Within r2SCAN, monoclinic ordered Sn$_{0.25}$Si$_{0.75}$O$_2$ [C2] is found to have a lattice parameter a of 7.153 Å, a unit-cell parameter b of 7.101 Å, a c of 7.158 Å, a ρ of 3.023 g cm⁻³, an average nearest-neighbour interatomic distance of 1.643 Å and a ∠(a, c) of the conventional cell of 90.28 deg.

Within r2SCAN, InBP2 [R3m] is found to have a lattice parameter a of 3.670 Å, a c of 18.79 Å, a ρ of 4.264 g cm⁻³, an average nearest-neighbour interatomic distance of 2.128 Å and a smallest interatomic separation of 1.936 Å.